Within r²SCAN+rVV10 on rev-vdW-DF2 geometries, an ordered monolayer of the thiol C18H38S (R-SH → RS* + H*, R = octadecyl, H* on a surface anion) on bare rutile GeO2(110) (remark: not checked against measurements; sensitive to the slab's thickness; a small difference, which magnifies errors; at one density or more, not every molecule is bonded to the surface; at one density or more, protons moved, so the layer isn't quite the equation's product) is found to have an energy change per molecule added on taking the packing density from 3.74 to 4.20 per nm² (negative if energy is released) of -0.4 eV.
The reaction Ti(NMe2)4 → Ti(NMe2)3* + NMe2* (dissociative adsorption) on uncovered Pt(111) surface (1.07 nm² cell) was studied in rev-vdW-DF2//r²SCAN+rVV10 (remark: r2SCAN+rVV10 missed its lab check on barriers; a higher saddle may lie on the way; its electronic state is in doubt; other bonds change too; the saddle covers only a later part of the step; the saddle covers only part of the step), where its reverse barrier equals 0.14 eV.
Sc_Al in hexagonal Ti₂AlC (No. 194) was studied in RPBE on r²SCAN geometries (remark: not checked against measurements), where its solution energy of Sc relative to bulk Sc and bulk Al equals 1.14 eV.
Within optB88-vdW//rev-vdW-DF2, the reaction Ti(CH3)Cp2* → Ti(CH3)(Cp)* + (Cp)* on Si/Ti-terminated Ti5Si3(0001) (remark: this method puts whole depositions too far uphill; the program warned about an electronic state; an adsorbate's ring lies on the surface, and has nearly left its metal) is found to have a reaction energy E_rxn, non-interacting separate adsorbates of -0.27 eV.
Within DFT (PBEsol), ZB AlN containing 16.7% indium and 16.7% gadolinium (cation basis) (stress-free, one quasi-random Al32In8Gd8N48 cell) (remark: not checked against measurements) is found to have a cell length a of 4.621 Å.
Within DFT (PBEsol), Ga/Gd co-substituted wurtzite AlN with cation-site fractions of 4.17% Ga and 4.17% Gd (stress-free, one quasi-random Al44Ga2Gd2N48 cell) is found to have a static dielectric constant perpendicular to c at fixed strain of 8.76 and a static dielectric tensor component ε33 at fixed strain of 10.35.
An O atom (bonded to 1 Ga and 3 Zn at 1.87 to 2.08 Å) in amorphous oxide of Ga and Zn in the atomic ratio 1:5 (defect-free, quenched sample 6) was studied in HSE06 on r²SCAN geometries (remark: such values missed their lab check; a learned potential made the glass), where its NQCC C_Q for ¹⁷O equals -2.96 MHz.
Within RPBE at r²SCAN's lattice, the Hᵢ–Ta_Hf complex in ferroelectric orthorhombic hafnium dioxide (charge 0, C1 symmetry) is found to have a length of the defect's H-Ta bond of 1.782 Å.
Within DFT (r2SCAN), an In atom (with a share of the trapped electrons; neighbours O at 2.17, 2.18, 2.20 and 2.26 Å; H at 2.12 Å; nearest metal In at 2.69 Å; 1.79 Å from the defect) at an O vacancy holding one H (charge -1; as H on metal; the missing O was bonded to 4 In; nearest metals In at 1.8 Å, In at 2.1 Å, In at 2.5 Å, In at 2.5 Å and Ga at 3.4 Å) in amorphous indium gallium zinc oxide with an atomic ratio of In:Ga:Zn = 4:1:1 (remark: not checked against measurements; a learned potential made the glass; it may ionize in a larger cell; metals trap two of the electrons, and in HSE06 such forms are almost never as stable as charge +1; without the cell's charged background, about 0.2 eV higher per unit of positive charge; with the core hole its sign may differ) is found to have an In 1s binding energy shift in the initial-state approximation, relative to the In mean in the pristine film of 0.47 eV and an initial-state In 1s core-level binding energy shift relative to the same atom in the defect-free structure of 0.61 eV.
Co_Al in cubic rhodium aluminide (RhAl) (No. 221) was studied in DFT (r2SCAN) (remark: not checked against measurements), where its solution energy of Co relative to bulk Co and bulk Al equals 1.98 eV.
The reaction N-H* + SiH2Me2 → N-SiHMe2* + H2 (first ligand exchange) on (0001) surface of β-Si₃N₄ covered with NH₂ (6.0 nm⁻²) and NH (6.0 nm⁻²) (1.50 nm² cell) was studied in r²SCAN+rVV10, where its dTS(H-H) for the new bond equals 1.33 Å, its TS bond length of the new Si-N bond equals 1.84 Å, its TS bond length of the scissile N-H bond equals 1.12 Å, its TS bond length of the scissile Si-H bond equals 2.13 Å and its imaginary wavenumber of the transition state (lower limit) equals 614 1/cm.
the aqueous [Zr(C₆H₅O₃)(OH)(H₂O)₄]²⁺ ion (pentagonal bipyramidal, singlet, ligand bound by 1 carbonyl O and 1 phenolic O; ligand, in any protonation state: maltolate) was studied in B3LYP-D4/C-PCM with 12 explicit outer waters, where its average of the Zr–O(Ar) bond lengths equals 2.169 Å, its average Zr–O_carbonyl distance equals 2.235 Å, its average Zr–OH bond length equals 1.934 Å, its average zirconium–water bond length equals 2.249 Å, its number of solute–H···OH₂ hydrogen bonds to the outer waters equals 9 and its number of solute–outer water hydrogen bonds with the solute as acceptor equals 3.
Within hybrid DFT (HSE06), Pt on Si's site next to S on Si's site in diamond cubic Si (Fd-3m) (charge -1, spin 1/2, about Cs symmetry, nucleus: Si with 3 Si at 2.34 to 2.52 Å, 1 S at 2.66 Å and 1 Pt at 2.79 Å, 2.79 Å from the atom with the most spin) (remark: this charge is never the stable one; the isotropic part lacks core polarization) is found to have an eigenvalue of A(²⁹Si) closest to zero of 17.1 MHz, a ²⁹Si A-tensor principal component of second-largest magnitude of 17.1 MHz and a largest-magnitude principal value of the ²⁹Si hyperfine tensor of 18.6 MHz.
the protonolysis reaction Mo(OH)₂F₄(g) + H₂O(g) → Mo(OH)₃F₃(g) + HF(g) was studied in transition-state theory with Eckart tunneling on PBE0-D3(BJ)//ωB97X-D3(BJ) (remark: the same calculation in ωB97M-V missed its lab check on rates), where its base-10 logarithm of the limiting high-pressure rate constant k∞ in cm³ molecule⁻¹ s⁻¹ at 100 °C equals -21.2, its base-10 logarithm of the limiting high-pressure rate constant k∞ in cm³ molecule⁻¹ s⁻¹ at 200 °C equals -19.8, its base-10 logarithm of the limiting high-pressure rate constant k∞ in cm³ molecule⁻¹ s⁻¹ at 300 °C equals -18.8 and its base-10 logarithm of the limiting high-pressure rate constant k∞ in cm³ molecule⁻¹ s⁻¹ at 400 °C equals -18.1.
gaseous ZnEtPh (name: ethyl(phenyl)zinc) was studied in binary-encounter-Bethe (BEB) theory on G0W0 levels//ωB97X-D3(BJ) (remark: not checked against measurements), where its ⟨σ_ion v⟩ for Maxwellian electrons at kT_e = 2 eV equals 8.5e-16 m³/s, its ⟨σ_ion v⟩ for Maxwellian electrons at kT_e = 3 eV equals 6e-15 m³/s, its ⟨σ_ion v⟩ for Maxwellian electrons at kT_e = 5 eV equals 3.5e-14 m³/s and its ⟨σ_ion v⟩ for Maxwellian electrons at kT_e = 10 eV equals 1.7e-13 m³/s.
Within LAK on r²SCAN geometries, a Ga atom (bonded to 5 O; 3.80 Å from the defect) at an O vacancy holding one H (charge +1; as H on metal; the missing O was bonded to 3 Ga; nearest metals Ga at 1.8 Å, Ga at 1.9 Å, Ga at 2.2 Å, Ga at 3.6 Å and Ga at 3.8 Å) in amorphous oxide of In and Ga in the atomic ratio 1:5 (remark: such values missed their lab check; a learned potential made the glass) is found to have a ⁷¹Ga quadrupole coupling C_Q (eQV_zz/h) of -18.3 MHz.